Relaxed structures from a DFT study of N in place of O at the head-to-tail 90° domain wall on (101) in tetragonal PbTiO3

They can include metastable forms and reference structures, such as a clean host or a free molecule. Learned potentials proposed many of the starting structures, and made any amorphous part.

The defect with the wall at one place (NO155Pb52Ti52, charge -1), relaxed in r2SCAN+rVV10:
260
Lattice="5.7218 7.7498 0 -5.7218 7.7498 0 3.587 -0.0001 37.0891" pbc="T T T"
O -4.194 5.813 0.398
O 1.527 5.813 0.4
O -4.194 9.687 0.399
O 1.528 9.689 0.399
O -1.321 1.939 0.455
O -1.322 5.813 0.454
O -1.321 9.687 0.454
O -1.323 13.563 0.457
O 0.133 3.875 1.822
O 0.133 7.751 1.822
O 5.854 7.75 1.822
O 0.132 11.625 1.823
Ti -0.066 1.937 2.068
Ti -0.066 5.813 2.067
Ti -0.066 9.688 2.068
Ti -0.067 13.563 2.068
Pb 2.688 3.875 2.194
Pb -3.034 7.75 2.194
Pb 2.688 7.75 2.194
Pb 2.688 11.625 2.194
O 1.481 1.938 3.249
O 1.481 5.813 3.249
O 1.481 9.688 3.249
O 1.481 13.563 3.249
O -1.38 5.813 3.267
O 4.342 5.813 3.269
O -1.38 9.688 3.268
O 4.342 9.688 3.268
O 2.798 3.875 4.667
O -2.924 7.75 4.667
O 2.798 7.75 4.667
O 2.798 11.625 4.667
Ti -3.176 5.813 4.93
Ti 2.546 5.813 4.93
Ti -3.176 9.688 4.93
Ti 2.546 9.688 4.93
Pb -0.435 3.875 5.04
Pb -0.435 7.75 5.039
Pb 5.287 7.75 5.04
Pb -0.435 11.625 5.04
O 1.239 1.938 6.111
O -1.613 5.813 6.104
O 1.239 5.813 6.111
O 4.109 5.813 6.104
O -1.613 9.688 6.104
O 1.239 9.688 6.111
O 4.109 9.688 6.104
O 1.239 13.563 6.111
O -0.309 3.875 7.527
O -0.309 7.75 7.527
O 5.413 7.75 7.528
O -0.309 11.625 7.528
Ti -0.566 1.938 7.789
Ti -0.566 5.813 7.789
Ti -0.566 9.688 7.789
Ti -0.566 13.562 7.789
Pb 2.174 3.875 7.909
Pb -3.548 7.75 7.909
Pb 2.174 7.75 7.909
Pb 2.174 11.625 7.909
O 1.002 1.938 8.959
O -1.875 5.813 8.968
O 1.002 5.812 8.959
O 3.847 5.813 8.968
O -1.875 9.687 8.968
O 1.002 9.688 8.959
O 3.847 9.688 8.968
O 1.002 13.562 8.959
O 2.298 3.875 10.384
O -3.423 7.75 10.384
O 2.298 7.75 10.384
O 2.298 11.625 10.384
Ti 2.058 1.938 10.653
Ti 2.058 5.812 10.653
Ti 2.058 9.687 10.653
Ti 2.058 13.562 10.653
Pb -0.928 3.875 10.766
Pb -0.928 7.75 10.766
Pb 4.794 7.75 10.766
Pb -0.928 11.625 10.766
O 0.737 1.938 11.829
O -2.106 5.812 11.815
O 0.737 5.812 11.829
O 3.616 5.812 11.814
O -2.106 9.687 11.815
O 0.737 9.687 11.829
O 3.616 9.687 11.815
O 0.737 13.562 11.829
O -0.789 3.875 13.225
O -0.789 7.75 13.225
O 4.932 7.75 13.225
O -0.789 11.625 13.225
Ti -0.958 5.812 13.511
Ti 4.763 5.812 13.51
Ti -0.959 9.687 13.511
Ti 4.763 9.687 13.511
Pb 1.792 3.875 13.605
Pb -3.93 7.749 13.605
Pb 1.792 7.75 13.605
Pb 1.792 11.625 13.605
O 0.549 1.937 14.64
O 0.549 5.812 14.64
O 0.549 9.687 14.64
O 0.549 13.562 14.639
O -2.325 5.812 14.697
O 3.396 5.812 14.694
O -2.325 9.687 14.696
O 3.396 9.687 14.696
O 1.951 3.875 16.064
O -3.771 7.75 16.064
O 1.951 7.75 16.063
O 1.951 11.625 16.064
Ti 2.135 1.937 16.336
Ti 2.136 5.813 16.335
Ti 2.135 9.688 16.336
Ti 2.137 13.562 16.337
Pb -0.628 3.874 16.477
Pb -0.628 7.751 16.477
Pb 5.093 7.75 16.475
Pb -0.629 11.625 16.475
O 0.602 1.938 17.505
O -2.258 5.812 17.517
O 0.602 5.813 17.505
O 3.466 5.812 17.511
O -2.258 9.687 17.515
O 0.602 9.687 17.505
O 3.464 9.688 17.515
O 0.601 13.562 17.503
O -0.71 3.875 18.922
O 5.01 7.75 18.919
O -0.71 7.75 18.922
O -0.712 11.625 18.919
Ti -0.469 5.813 19.208
Ti 5.25 5.813 19.206
Ti -0.472 9.689 19.209
Ti 5.25 9.686 19.209
Pb 2.501 3.87 19.329
Pb -3.22 7.751 19.335
Pb 2.501 7.756 19.329
Pb 2.502 11.625 19.335
O 0.845 1.935 20.373
O -2.019 5.813 20.37
O 0.848 5.813 20.372
O 3.693 5.813 20.359
O -2.026 9.688 20.367
O 0.844 9.691 20.373
O 3.696 9.687 20.367
O 0.848 13.562 20.368
O 2.387 3.871 21.786
O -3.317 7.75 21.793
O 2.387 7.755 21.786
O 2.405 11.626 21.793
Ti 2.641 1.937 22.078
Ti 2.624 5.813 22.053
Ti 2.641 9.69 22.078
Ti 2.647 13.563 22.074
Pb -0.112 3.867 22.217
Pb 5.609 7.74 22.226
Pb -0.112 7.761 22.217
Pb -0.113 11.636 22.226
O 1.086 1.936 23.237
O 1.074 5.814 23.227
O 3.93 5.813 23.222
O -1.76 9.699 23.238
O 1.087 9.69 23.237
O 3.962 9.678 23.238
O 1.097 13.562 23.227
O -1.774 5.813 23.262
O -0.19 3.878 24.667
O -0.19 7.75 24.668
O 5.506 7.767 24.661
O -0.215 11.61 24.661
Ti 0.05 5.814 24.941
Ti 5.75 9.701 24.95
Ti 5.816 5.814 24.984
Ti 0.029 9.677 24.95
Pb 3.035 3.883 25.055
Pb -2.782 7.693 25.09
Pb 3.035 7.745 25.055
Pb 2.938 11.688 25.09
O 1.349 1.918 26.119
O -1.482 5.814 26.126
O 1.363 5.813 26.115
O 4.185 5.813 26.12
O -1.511 9.701 26.128
O 1.35 9.709 26.12
O 4.211 9.675 26.128
N 1.415 13.563 26.174
O 2.885 3.879 27.539
O 2.885 7.748 27.539
O -2.802 7.768 27.565
O 2.92 11.61 27.566
Ti 3.158 1.95 27.805
Ti 3.148 5.814 27.788
Ti 3.157 9.678 27.804
Ti 3.126 13.564 27.776
Pb 0.393 3.879 27.915
Pb 0.394 7.749 27.915
Pb 6.147 7.697 27.851
Pb 0.425 11.683 27.852
O 1.587 1.95 28.979
O -1.267 5.814 28.98
O 1.573 5.814 28.968
O 4.462 5.814 28.97
O -1.269 9.693 29.001
O 1.587 9.677 28.979
O 4.452 9.684 29
O 1.599 13.564 29.014
O 0.259 3.876 30.393
O 5.992 7.748 30.421
O 0.259 7.751 30.394
O 0.271 11.63 30.42
Ti 0.52 5.814 30.639
Ti 0.532 9.702 30.633
Ti 6.254 9.675 30.633
Ti 6.255 5.814 30.663
Pb -2.205 7.746 30.739
Pb 3.516 11.63 30.739
Pb 3.516 3.873 30.752
Pb 3.516 7.755 30.751
O 1.828 1.943 31.834
O -1.051 5.813 31.825
O 1.823 5.813 31.832
O 4.669 5.813 31.827
O -1.049 9.686 31.825
O 1.828 9.685 31.834
O 4.672 9.692 31.825
O 1.83 13.564 31.861
O 3.364 3.876 33.249
O 3.364 7.751 33.248
O -2.357 7.751 33.254
O 3.364 11.625 33.254
Ti 3.616 1.936 33.491
Ti 3.612 5.813 33.497
Ti 3.616 9.69 33.491
Ti 3.61 13.563 33.496
Pb 0.883 3.873 33.592
Pb 0.883 7.753 33.591
Pb 6.606 7.754 33.597
Pb 0.884 11.622 33.596
O 2.044 1.94 34.67
O -0.799 5.813 34.689
O 2.044 5.814 34.669
O 4.923 5.814 34.69
O -0.798 9.688 34.688
O 2.044 9.686 34.67
O 4.924 9.688 34.688
O 2.046 13.563 34.677
O 0.723 3.876 36.078
O 0.722 7.75 36.079
O 6.445 7.751 36.082
O 0.723 11.625 36.081
Ti 0.904 5.813 36.343
Ti 6.627 5.813 36.345
Ti 0.906 9.687 36.343
Ti 6.627 9.689 36.343
Pb 3.888 3.874 36.42
Pb -1.833 7.75 36.419
Pb 3.888 7.752 36.42
Pb 3.889 11.626 36.419

The defect with the wall at one place (NO155Pb52Ti52, charge -1), relaxed in r2SCAN+rVV10:
260
Lattice="5.7218 7.7498 0 -5.7218 7.7498 0 2.1353 -0.0001 37.0891" pbc="T T T"
O 1.115 1.938 0.37
O -1.734 5.813 0.426
O 1.115 5.813 0.371
O 3.988 5.813 0.427
O -1.734 9.687 0.427
O 1.115 9.688 0.37
O 3.988 9.688 0.427
O 1.114 13.563 0.368
O -0.291 3.876 1.794
O -0.291 7.75 1.794
O 5.432 7.751 1.794
O -0.29 11.625 1.794
Ti -0.475 1.937 2.067
Ti -0.476 5.813 2.068
Ti -0.475 9.689 2.067
Ti -0.476 13.563 2.067
Pb 2.289 3.877 2.209
Pb 2.289 7.749 2.209
Pb -3.432 7.752 2.205
Pb 2.29 11.624 2.204
O 1.058 1.94 3.236
O -1.807 5.813 3.243
O 1.057 5.813 3.239
O 3.918 5.813 3.246
O -1.804 9.689 3.245
O 1.058 9.686 3.236
O 3.917 9.687 3.246
O 1.06 13.563 3.231
O -3.354 7.751 4.649
O 2.368 11.625 4.649
O 2.369 3.876 4.655
O 2.368 7.75 4.655
Ti -3.593 5.813 4.933
Ti 2.127 5.813 4.945
Ti -3.594 9.688 4.94
Ti 2.128 9.688 4.94
Pb -0.847 3.871 5.061
Pb 4.874 7.749 5.07
Pb -0.847 7.755 5.061
Pb -0.848 11.627 5.069
O 0.81 1.943 6.104
O -2.04 5.813 6.092
O 0.809 5.813 6.111
O 3.678 5.813 6.101
O -2.042 9.684 6.099
O 0.81 9.683 6.103
O 3.68 9.692 6.1
O 0.807 13.563 6.093
O -0.744 3.879 7.518
O -0.744 7.747 7.518
O 4.969 7.757 7.527
O -0.753 11.62 7.527
Ti -0.986 5.813 7.794
Ti 4.732 5.813 7.819
Ti -0.995 9.683 7.813
Ti 4.726 9.693 7.813
Pb 1.756 3.866 7.943
Pb -3.974 7.738 7.945
Pb 1.756 7.76 7.943
Pb 1.748 11.639 7.945
O -2.314 5.813 8.949
O 0.559 13.564 8.937
O 0.562 1.955 8.971
O 0.564 5.813 8.982
O 3.416 5.813 8.993
O -2.315 9.693 8.972
O 0.562 9.671 8.971
O 3.407 9.683 8.972
O 1.888 3.873 10.406
O -3.893 7.763 10.371
O 1.888 7.753 10.406
O 1.827 11.614 10.371
Ti 1.62 1.938 10.677
Ti 1.644 5.813 10.666
Ti 1.62 9.689 10.677
Ti 1.635 13.563 10.723
Pb -1.387 3.949 10.822
Pb -1.389 7.679 10.822
Pb 4.386 7.762 10.799
Pb -1.336 11.614 10.799
O 3.195 5.813 11.842
O 0.323 1.928 11.864
N -2.554 5.813 11.873
O 0.356 5.812 11.868
O -2.54 9.661 11.856
O 0.323 9.699 11.865
O 3.182 9.716 11.856
O 0.267 13.564 11.867
O -1.18 3.865 13.321
O -1.182 7.762 13.322
O 4.501 7.756 13.266
O -1.221 11.621 13.266
Ti -1.522 5.814 13.511
Ti 4.264 5.814 13.514
Ti -1.468 9.684 13.534
Ti 4.254 9.694 13.533
Pb 1.265 3.893 13.646
Pb -4.439 7.739 13.635
Pb 1.264 7.735 13.646
Pb 1.283 11.638 13.635
O 0.103 1.922 14.716
O 0.143 5.814 14.713
O 2.97 5.814 14.715
O -2.766 9.681 14.727
O 0.103 9.705 14.716
O 2.956 9.697 14.727
O 0.105 13.563 14.702
O -2.783 5.813 14.771
O 1.419 3.871 16.14
O -4.305 7.749 16.143
O 1.419 7.756 16.14
O 1.417 11.628 16.143
Ti 1.151 1.936 16.379
Ti 1.143 5.813 16.371
Ti 1.15 9.691 16.38
Ti 1.161 13.563 16.379
Pb -1.832 3.882 16.48
Pb -1.833 7.744 16.48
Pb 3.889 7.748 16.485
Pb -1.833 11.629 16.485
O -0.149 1.938 17.574
O -3 5.813 17.576
O -0.156 5.813 17.57
O 2.734 5.813 17.557
O -2.993 9.685 17.563
O -0.149 9.689 17.574
O 2.729 9.691 17.563
O -0.15 13.563 17.566
O -1.685 3.876 18.991
O -1.684 7.75 18.991
O 4.037 7.751 18.984
O -1.685 11.625 18.984
Ti -1.936 5.813 19.235
Ti 3.786 5.813 19.226
Ti -1.936 9.686 19.228
Ti 3.786 9.69 19.228
Pb 0.796 3.875 19.33
Pb 6.517 7.75 19.33
Pb 0.796 7.75 19.33
Pb 0.795 11.626 19.331
O 2.477 1.939 20.424
O -0.363 5.813 20.406
O 2.477 5.813 20.422
O 5.357 5.813 20.403
O -0.365 9.689 20.405
O 2.477 9.688 20.424
O 5.357 9.687 20.405
O 2.478 13.563 20.432
O 0.955 3.876 21.813
O 0.955 7.75 21.813
O 6.677 7.751 21.815
O 0.955 11.625 21.815
Ti 0.774 1.938 22.077
Ti 0.774 5.813 22.078
Ti 0.774 9.688 22.077
Ti 0.775 13.563 22.078
Pb 3.514 3.875 22.154
Pb 3.514 7.75 22.154
Pb -2.208 7.751 22.155
Pb 3.514 11.624 22.155
O 2.285 1.938 23.222
O 2.286 5.813 23.222
O 2.285 9.688 23.222
O 2.284 13.563 23.225
O -0.588 5.813 23.277
O 5.133 5.813 23.276
O -0.588 9.688 23.277
O 5.134 9.688 23.277
O 3.68 3.875 24.644
O -2.042 7.75 24.645
O 3.68 7.75 24.644
O 3.68 11.625 24.645
Ti -1.843 5.813 24.89
Ti 3.879 5.813 24.89
Ti -1.843 9.688 24.89
Ti 3.879 9.688 24.89
Pb 1.125 3.875 25.016
Pb 6.846 7.75 25.016
Pb 1.125 7.75 25.016
Pb 1.125 11.625 25.016
O 2.332 1.938 26.072
O -0.529 5.813 26.09
O 2.332 5.813 26.071
O 5.193 5.813 26.089
O -0.529 9.688 26.09
O 2.332 9.687 26.071
O 5.193 9.688 26.09
O 2.332 13.563 26.072
O 1.014 3.875 27.489
O 1.014 7.75 27.489
O 6.736 7.75 27.489
O 1.014 11.625 27.489
Ti 1.266 1.938 27.752
Ti 1.266 5.813 27.751
Ti 1.265 9.688 27.752
Ti 1.266 13.563 27.752
Pb 4.246 3.875 27.861
Pb -1.475 7.75 27.861
Pb 4.246 7.75 27.861
Pb 4.246 11.625 27.861
O 2.573 1.938 28.932
O -0.297 5.813 28.925
O 2.573 5.813 28.932
O 5.424 5.813 28.925
O -0.297 9.688 28.925
O 2.573 9.688 28.932
O 5.425 9.688 28.925
O 2.573 13.563 28.933
O 4.119 3.875 30.348
O -1.603 7.75 30.348
O 4.119 7.75 30.348
O 4.119 11.625 30.348
Ti -1.347 5.813 30.61
Ti 4.374 5.813 30.61
Ti -1.347 9.688 30.61
Ti 4.374 9.688 30.61
Pb 1.635 3.875 30.73
Pb 1.635 7.75 30.73
Pb 7.356 7.75 30.73
Pb 1.634 11.625 30.73
O 2.806 1.938 31.78
O -0.038 5.813 31.788
O 2.806 5.813 31.78
O 5.684 5.813 31.788
O -0.038 9.687 31.788
O 2.806 9.688 31.78
O 5.684 9.688 31.788
O 2.806 13.563 31.78
O 1.507 3.875 33.204
O 1.507 7.75 33.204
O 7.229 7.75 33.204
O 1.507 11.625 33.204
Ti 1.746 1.938 33.473
Ti 1.746 5.813 33.473
Ti 1.746 9.688 33.472
Ti 1.746 13.563 33.472
Pb 4.732 3.875 33.586
Pb -0.99 7.75 33.586
Pb 4.732 7.75 33.586
Pb 4.732 11.625 33.586
O 3.066 1.938 34.649
O 0.187 5.813 34.634
O 3.066 5.813 34.65
O 5.909 5.813 34.635
O 0.187 9.688 34.635
O 3.066 9.688 34.649
O 5.909 9.688 34.635
O 3.066 13.562 34.649
O 4.589 3.875 36.044
O -1.133 7.75 36.044
O 4.589 7.75 36.044
O 4.589 11.625 36.044
Ti -0.964 5.813 36.329
Ti 4.758 5.813 36.33
Ti -0.964 9.688 36.33
Ti 4.758 9.687 36.33
Pb 2.008 3.875 36.425
Pb 2.008 7.75 36.425
Pb 7.731 7.75 36.424
Pb 2.009 11.625 36.424

The defect with the wall at one place (NO155Pb52Ti52, charge -1), relaxed in r2SCAN+rVV10:
260
Lattice="5.7218 7.7498 0 -5.7218 7.7498 0 3.3436 -0.0001 37.0891" pbc="T T T"
O -1.305 1.938 0.436
O -4.179 5.813 0.38
O -1.305 5.813 0.436
O 1.543 5.813 0.38
O -4.179 9.688 0.38
O -1.305 9.688 0.436
O 1.543 9.688 0.38
O -1.305 13.563 0.436
O 0.141 3.875 1.804
O 0.141 7.751 1.803
O 5.863 7.75 1.804
O 0.141 11.625 1.804
Ti -0.05 1.938 2.068
Ti -0.049 5.813 2.067
Ti -0.05 9.688 2.068
Ti -0.05 13.563 2.068
Pb 2.711 3.876 2.203
Pb -3.011 7.751 2.203
Pb 2.711 7.751 2.203
Pb 2.711 11.626 2.203
O 1.49 1.938 3.24
O 1.49 5.813 3.239
O 1.49 9.688 3.24
O 1.49 13.563 3.24
O -1.373 5.813 3.253
O 4.349 5.813 3.254
O -1.373 9.688 3.253
O 4.349 9.688 3.253
O 2.802 3.875 4.657
O -2.92 7.75 4.657
O 2.801 7.751 4.657
O 2.802 11.625 4.657
Ti -3.165 5.813 4.937
Ti 2.557 5.813 4.936
Ti -3.165 9.688 4.936
Ti 2.557 9.688 4.936
Pb -0.419 3.875 5.057
Pb -0.419 7.751 5.057
Pb 5.302 7.751 5.058
Pb -0.419 11.625 5.058
O 1.242 1.937 6.105
O -1.609 5.813 6.1
O 1.241 5.813 6.103
O 4.112 5.813 6.102
O -1.609 9.689 6.102
O 1.242 9.689 6.105
O 4.112 9.687 6.102
O 1.243 13.563 6.106
O -0.31 3.875 7.524
O -0.31 7.751 7.524
O 5.412 7.75 7.525
O -0.31 11.626 7.526
Ti -0.558 1.938 7.803
Ti -0.558 5.813 7.801
Ti -0.558 9.688 7.803
Ti -0.559 13.563 7.804
Pb 2.187 3.874 7.932
Pb -3.535 7.75 7.936
Pb 2.187 7.751 7.932
Pb 2.186 11.626 7.936
O 1.003 1.938 8.963
O -1.872 5.813 8.97
O 1.005 5.813 8.958
O 3.848 5.813 8.972
O -1.872 9.688 8.972
O 1.003 9.688 8.963
O 3.85 9.688 8.973
O 1.002 13.563 8.965
O 2.294 3.876 10.386
O 2.294 7.75 10.386
O -3.429 7.751 10.392
O 2.292 11.625 10.392
Ti 2.053 1.938 10.675
Ti 2.053 5.813 10.669
Ti 2.053 9.687 10.675
Ti 2.048 13.563 10.677
Pb -0.928 3.875 10.803
Pb -0.928 7.751 10.802
Pb 4.792 7.753 10.803
Pb -0.929 11.623 10.802
O 0.729 1.936 11.835
O -2.118 5.812 11.824
O 0.721 5.813 11.82
O 3.606 5.812 11.835
O -2.115 9.695 11.834
O 0.728 9.69 11.835
O 3.606 9.681 11.835
O 0.727 13.563 11.844
O -0.824 3.869 13.248
O -0.825 7.757 13.248
O 4.912 7.746 13.254
O -0.808 11.629 13.254
Ti -1.029 5.813 13.544
Ti 4.709 5.813 13.541
Ti -1.021 9.69 13.552
Ti 4.701 9.685 13.552
Pb 1.712 3.885 13.657
Pb 1.713 7.742 13.657
Pb -3.999 7.757 13.661
Pb 1.723 11.619 13.661
O 0.492 5.813 14.644
O 0.525 1.937 14.678
O -2.365 5.812 14.73
O 3.362 5.811 14.721
O -2.357 9.691 14.725
O 0.525 9.687 14.678
O 3.365 9.686 14.726
O 0.515 13.563 14.694
O 1.87 3.864 16.077
O -3.811 7.753 16.1
O 1.873 7.761 16.077
O 1.909 11.622 16.1
Ti 1.888 1.932 16.38
Ti 1.97 5.814 16.41
Ti 1.888 9.695 16.38
Ti 1.906 13.563 16.375
Pb -0.941 3.89 16.495
Pb -0.943 7.739 16.495
Pb 4.671 7.696 16.514
Pb -1.052 11.682 16.515
O -2.399 5.812 17.535
O -2.411 9.721 17.536
O 3.31 9.655 17.538
O 0.46 1.96 17.574
O 0.411 5.813 17.551
N 3.357 5.812 17.589
O 0.46 9.664 17.574
O 0.493 13.564 17.58
O -0.946 3.877 18.945
O -0.948 7.749 18.944
O 4.824 7.767 18.987
O -0.896 11.609 18.987
Ti -0.701 5.814 19.192
Ti 4.999 5.814 19.199
Ti -0.701 9.684 19.221
Ti 5.022 9.693 19.221
Pb 2.275 3.917 19.287
Pb -3.472 7.742 19.324
Pb 2.276 7.715 19.288
Pb 2.25 11.636 19.324
O 0.602 1.951 20.419
O -2.264 5.813 20.385
O 0.614 5.814 20.383
O 3.486 5.813 20.432
O -2.255 9.68 20.396
O 0.602 9.674 20.418
O 3.467 9.697 20.397
O 0.618 13.563 20.405
O 2.144 3.88 21.828
O 2.145 7.747 21.829
O -3.588 7.752 21.808
O 2.133 11.624 21.808
Ti 2.394 13.563 22.048
Ti 2.403 1.948 22.051
Ti 2.407 5.814 22.077
Ti 2.403 9.679 22.052
Pb -0.34 3.875 22.168
Pb 5.386 7.745 22.157
Pb -0.34 7.753 22.169
Pb -0.336 11.631 22.158
O 0.827 1.938 23.24
O -2.029 5.813 23.246
O 0.823 5.813 23.24
O 0.827 9.688 23.241
O 0.825 13.563 23.24
O 3.699 5.813 23.277
O -2.024 9.684 23.251
O 3.698 9.693 23.252
O -0.482 3.877 24.664
O -0.482 7.75 24.664
O 5.241 7.751 24.669
O -0.48 11.625 24.669
Ti -0.216 5.813 24.912
Ti 5.504 5.813 24.91
Ti -0.214 9.69 24.908
Ti 5.508 9.686 24.907
Pb 2.768 3.873 25.023
Pb -2.956 7.751 25.016
Pb 2.768 7.753 25.023
Pb 2.766 11.625 25.016
O 1.084 1.939 26.101
O -1.791 5.813 26.088
O 1.084 5.813 26.102
O 3.934 5.813 26.096
O -1.79 9.686 26.09
O 1.084 9.687 26.102
O 3.932 9.69 26.09
O 1.084 13.563 26.101
O 2.629 3.875 27.519
O -3.094 7.75 27.516
O 2.629 7.751 27.519
O 2.628 11.626 27.516
Ti 2.894 1.937 27.764
Ti 2.894 5.813 27.766
Ti 2.894 9.689 27.764
Ti 2.892 13.563 27.764
Pb 0.154 3.875 27.878
Pb 0.154 7.751 27.878
Pb 5.875 7.75 27.876
Pb 0.154 11.626 27.877
O 1.32 1.938 28.941
O 1.319 5.813 28.942
O 1.32 9.689 28.941
O 1.319 13.563 28.941
O -1.528 5.813 28.952
O 4.195 5.813 28.956
O -1.526 9.687 28.953
O 4.195 9.689 28.953
O 0.021 3.875 30.368
O 0.021 7.75 30.368
O 5.742 7.751 30.368
O 0.021 11.625 30.369
Ti 0.282 5.813 30.622
Ti 6.003 5.813 30.622
Ti 0.282 9.688 30.622
Ti 6.004 9.688 30.622
Pb 3.265 3.875 30.735
Pb -2.457 7.75 30.735
Pb 3.265 7.751 30.735
Pb 3.265 11.626 30.735
O 1.589 1.938 31.804
O -1.289 5.813 31.796
O 1.59 5.813 31.804
O 4.433 5.813 31.797
O -1.289 9.688 31.796
O 1.59 9.688 31.804
O 4.433 9.688 31.796
O 1.589 13.563 31.804
O 3.134 3.875 33.221
O -2.588 7.75 33.221
O 3.134 7.75 33.221
O 3.134 11.625 33.221
Ti 3.379 1.938 33.481
Ti 3.379 5.813 33.481
Ti 3.379 9.688 33.48
Ti 3.379 13.563 33.48
Pb 0.645 3.875 33.59
Pb 0.645 7.75 33.59
Pb 6.367 7.75 33.59
Pb 0.645 11.625 33.59
O 1.816 1.938 34.647
O 1.816 5.813 34.647
O 1.816 9.688 34.647
O 1.816 13.563 34.647
O -1.026 5.813 34.663
O 4.696 5.813 34.663
O -1.026 9.688 34.663
O 4.696 9.688 34.663
O 0.499 3.875 36.057
O 0.499 7.75 36.057
O 6.221 7.75 36.057
O 0.499 11.625 36.057
Ti 0.673 5.813 36.335
Ti 6.395 5.813 36.335
Ti 0.673 9.688 36.335
Ti 6.395 9.688 36.335
Pb 3.649 3.875 36.424
Pb -2.073 7.75 36.424
Pb 3.649 7.751 36.423
Pb 3.649 11.626 36.424
